First-principles data

crystal  system  functional  remark  result
gas-phase reaction MoO2Br2 + Si(NH2)4 → MoO(OSi(NH2)3)(NH2)Br2  second reactant: a molecular model of an amino group; surface modeled: silicon nitride  ωB97M-V//ωB97X-D3(BJ) (ωB97X-V for some structures)  another of the model's groups binds in the highest saddle, which may lie too low  Eckart transmission coefficient for the highest-energy transition state at 100 °C 1; Eckart transmission coefficient for the highest-energy transition state at 200 °C 1; Eckart transmission coefficient for the highest-energy transition state at 300 °C 1; Eckart transmission coefficient for the highest-energy transition state at 400 °C 1
aqueous oxidation of the Si-Si bond of Si(SiH3)(NH2)(OH)-SiH3 (a cluster model of silicon with nitrogen) by HO2⁻  3 further explicit waters, etchant at 1 mol/L, multistep oxidation  DLPNO-CCSD(T)/CBS//B3LYP-D4 plus ωB97M-V/SMD solvation  this method missed its lab check  Gibbs free energy of the reactant complex relative to the separated reactants at 25 °C -5.5 kJ mol⁻¹; ΔG of TS1 for Si-O bond formation at 25 °C with respect to the separate reactants 24.9 kJ mol⁻¹; Gibbs free energy of the intermediate (adduct) relative to the separated reactants at 25 °C 3.7 kJ mol⁻¹; Gibbs free energy of TS2 (Si–O formation, Si–Si and O–O cleavage, H transfer) relative to the separated reactants at 25 °C 12.8 kJ mol⁻¹; ΔG(separated reactants → product complex) at 25 °C -560.4 kJ mol⁻¹
substitutional Sb at a site 2.2 Å below the W(110) surface  -  RPBE on rescaled rev-vdW-DF2 geometries  the same calculation in rev-vdW-DF2 missed its lab check on pure metals  Sb-on-W defect formation energy E_f (chemical potentials: gas-phase SbH3 − 3/2 H2 for Sb, elemental solid for W) 1.40 eV; energy of segregation from the corresponding site 4.4 Å deep to this site (negative if favorable) 0.19 eV
NH2_ads → NH_ads + H_ads on aluminum-terminated Al3Ta(110)  -  r2SCAN+rVV10//rev-vdW-DF2  the same calculation in rev-vdW-DF2 missed its lab check  reaction barrier measured from the adsorbed reactant 1.56 eV
Zr on W's site in free-standing monolayer 2H-WSe2  -  dielectric-dependent range-separated hybrid r2SCAN  -  q at EF = E_VBM + Eg/2 -1 e; highest accessible stable charge state q 1 e; lowest stable charge state -2 e
amorphous SiO2 with 4.1 OH/nm²  reaction OH* + Si(OH)(OtBu)3 → C12H27O4Si* + H2O (Si(OH)(OtBu)3 = tris(tert-butoxy)(hydroxy)silane), 1.45 nm² cell, gas at 10 Pa  transition-state theory on optB88-vdW//r2SCAN+rVV10  not checked against measurements; one patch of a glass that a learned potential made; the slab has a lower form; with estimated vibrations  Arrhenius-form activation energy for release of the gaseous product from the surface at 250 °C 0.64 eV; log10 of the desorption rate constant of the gaseous product in s⁻¹ at 250 °C 5.9
isolated system of one neutral sulfur atom and one neutral titanium atom  lowest electronic state found, classical scattering by the repulsive part of the potential, by centre-of-mass energy  scalar-relativistic CCSD(T)  not checked against measurements  transport cross section at 100 eV 3.21 Å²; transport cross section at 300 eV 1.91 Å²; transport cross section at 1000 eV 0.886 Å²; transport cross section at 3000 eV 0.391 Å²
H/GaN(0001) (adsorbed H outside the reacting site, 1 In atom in the nearest like top-layer site not bonded to it)  reaction NH3(g) + CH3* → NH2* + CH4(g) (exchange with a surface group; the molecule's H atom bonds to the surface group's C atom, and the rest of the molecule stays on the surface) at a surface Ga atom, H on three top atoms in four, a neighbouring Ga bears H, 1.05 nm² cell  rev-vdW-DF2//r2SCAN+rVV10  not checked against measurements  ΔE_ads before reaction (negative if bound) -1.71 eV; reaction energy from separated reactants to separated products -0.74 eV; product-complex energy relative to the separated reactants (products adsorbed, not yet desorbed) -0.53 eV
α-Al2O3(0001) bearing 15.3 bridging OH groups per nm², after uptake of 5.8 HF per nm²  reaction HF(g) → HF(surface, split or whole), 1.37 nm² cell  RPBE//r2SCAN+rVV10  not checked against measurements; a rebuilt layer, which a real surface needn't reach  average reaction energy from zero to this coverage -1.04 eV; average reaction energy from 4.4 per nm² to this coverage -0.95 eV
pseudomorphic Al overlayer on Nb(100)  1 monolayer  r2SCAN+rVV10  -  vacuum level relative to the Fermi level 3.90 eV; closest film–substrate contact to Nb, first film layer 2.73 Å; Bader atomic charge averaged over the first layer -0.04 e; absolute Hirshfeld spin moment per atom of the top layer 0.00 μ_B
reaction Ru(chd)(CO)3* → Ru(cyclo[CH2CHCHCHCHCH])(CO)3* + H* on Al-terminated RuAl(100)  chd: 1,3-cyclohexadiene  RPBE//rev-vdW-DF2  an adsorbed state has a lower form, perhaps behind a barrier; the barrier may be too low, as DFT didn't follow the whole path; the reactant is unbound in this method, so this means little  reaction barrier measured from the adsorbed reactant 0.70 eV
slab model of the orthorhombic Pca21 HfO2 (010) surface (free-standing, 2 cation layers)  polar axis c, bare  r2SCAN+rVV10  not checked against measurements  cation-plane spacing d(1–2), numbered from the outermost plane, mean of top and bottom 2.133 Å